Computed values

compound & space group & case & method & remark & result \\
\hline
diamond cubic Si & Fd-3m & Se on Si's site next to Se on Si's site, net spin 1 μB at charge +1 and 0 μB at charge 0 & HISS & depends on the cell's size; such barriers missed their lab check, and real ones can be far lower & Marcus-theory energy barrier to electron capture, initial charge +1 0.23 eV \\
monoclinic HfO2 & P21/c & interstitial Ir, net spin 1 μB at charge 0 and 0 μB at charge -1, in a metastable form at charge -1 & DFT-r2SCAN & one charge is never the lowest (negative U); such barriers missed their lab check, and real ones can be far lower & Marcus-theory energy barrier to electron capture, initial charge 0 0.01 eV \\